DFT results

With r²SCAN, we obtain for the (100) La3Mg3Ru2 surface (C2/m) (remark: on the Mg side of (100), O next to La and Mg, H to La, Mg and Ru) an E_a(H2O* dissociation, r2SCAN) of 0.06 eV and a TS energy for H2O bond scission calculated with the r2SCAN meta-GGA of -0.565 eV.
Calculations on BaGaBi2 (Cmcm) with r2SCAN+rVV10 yield a volume of 34.1 Å³/atom.
With r²SCAN, we obtain for the point defect V_Fe^0 in Fe5Ni3 (Cmmm) (Fe-rich growth conditions) an E_f of 1.57 eV.
With HSE06+D3, we obtain for Y2SiCl2 (R-3m) a volume of 25.2 Å³/atom.
With r²SCAN, we obtain for W2OsB2 (Pnnm) a volume of 11.2 Å³/atom.
Calculations on Tl2CdBr2Cl2 (Ama2) with G0W0@r2SCAN (with r2SCAN's spin-orbit coupling added) yield a calculated spin-orbit-corrected G0W0 minimum direct gap of 4.52 eV and a calculated difference between the direct and fundamental band gaps (G0W0+SOC) of 0.04 eV.
Calculations on Sr4Ni (Cmcm) with r2SCAN+rVV10 yield a volume of 43.5 Å³/atom.
Calculations on FeGe (iron germanide) (Pnma) with r²SCAN yield an elastic shear modulus of 70 GPa and a tensile modulus of 179 GPa.
With r2SCAN+rVV10, we obtain for Ca2Mg(CO3)3 (P31c) a net magnetic moment μ of 0.00 Bohr magnetons per atom.
Calculations on PtAg6 (R-3m) (compare: mixture) with PBEsol yield a PBEsol equilibrium volume of 16.43 Å³/atom and an energy of formation ΔE_f (GGA-PBEsol) of 0.042 eV/atom.
With r²SCAN, we obtain for the (101) Zr4N5 surface (C2/m) an E_vac − E_F of 2.87 eV.
Calculations on Ba3Nb4O12 (Im-3m) with r²SCAN yield a mass per unit volume of 6.09 g/cm3, an energy above the lowest-energy combination of other phases of 11 meV/atom, a cohesive energy per atom of 6.58 eV/atom and an electronic density of states at the Fermi level N(E_F) of 0.20 per eV per atom.
Calculations on Co2AlO4 (Imma) with r2SCAN+U yield a largest local moment of 2.47 Bohr magnetons, a magnetisation μ_0M of 0.00 T and a lowest energy among non-FM spin configurations, referenced to FM of -15 meV per magnetic atom.
Calculations on BaCu2Se2 (Pnma) with r²SCAN yield a high-frequency dielectric constant ε_∞ (r2SCAN) of 8.97.
With HSE06, we obtain for tetragonal scheelite bismuth vanadate a net magnetic moment μ of 0.00 Bohr magnetons per atom.
With r2SCAN+rVV10, we obtain for Ca5MgO6 (C2/m) a volume of 12.9 Å³/atom.
With r²SCAN, we obtain for Ti3Si (P42/n) a ΔE_f of -0.53 eV/atom.
With a search for surface states (r2SCAN), we obtain for CuTaO3 (R-3c) (face: (1 0 0), atoms: as cut) a calculated portion of the bandgap spanned by surface states of 0.31 eV, a calculated band gap narrowing due to occupied surface states of 0.06 eV and a calculated extent of unoccupied surface states into the band gap of 0.25 eV.
Calculations on the (111) surface of Cs2AgScCl6 (Fm-3m) (atoms: as cut, against: water) with r2SCAN+rVV10 yield an ionization potential (semilocal DFT) of 5.15 eV, a semilocal EA of 1.56 eV, a conduction-band margin for HER at pH 7 without a hybrid functional of 2.46 eV, a semilocal DFT driving force for water oxidation at pH 7 of -0.11 eV and a limiting overpotential available for splitting neutral water from non-hybrid DFT of -0.11 eV.
With the study of a defect (r2SCAN, against HSE06's band edges), we obtain for the point defect Co_i in Ba2Si5N8 (Pmn21) a mid-gap defect formation energy in the most favourable chemical-potential limit of 3.25 eV and an interstitial formation energy at mid-gap (elemental reference) of 3.25 eV.
With r2SCAN+rVV10, against HSE06's band edges, we obtain for the point defect As_Se in Au2(SeO3)2(SeO4) (Cmc21) a deepest defect energy level (above the VBM or below the CBM, whichever is closer) of 0.93 eV, a depth of the donor charge transition level from the CBM of 2.07 eV, an E_A − E_V of 1.73 eV, a classical capture barrier of 0.85 eV and an E_peak of the acceptor emission of 1.26 eV.
With r²SCAN, we obtain for the (001) scheelite lanthanum niobate surface a ΔE_ads of undissociated H2 at the r²SCAN level of -0.11 eV.
With r²SCAN, we obtain for keutschite (AgCu2AsS4) a high-frequency dielectric constant ε_∞ (r2SCAN) of 10.13.
With r2SCAN+U, we obtain for Magnéli phase Ti8O15 a largest local moment of 0.53 Bohr magnetons, a magnetisation μ_0M of 0.00 T and a lowest energy among non-FM spin configurations, referenced to FM of -11 meV per magnetic atom.